bixbyite In2O3 (space group Ia-3), Al on In's site next to Mo on In's site, charge +1, spin 1, on the In site with 6 O at a mean 2.18 Å and the In site with 6 O at a mean 2.19 Å, about C1 symmetry, nucleus: In with 6 O at 2.12 to 2.26 Å, 3.3 Å from the atom with the most spin by PBEsol on HSE06 geometries (remark: not a gapped ground state in this method; the isotropic part lacks core polarization) -> ¹¹⁵In isotropic hyperfine constant 198 MHz, anisotropic ¹¹⁵In hyperfine interaction constant b (A∥ = a + 2b) 1.52 MHz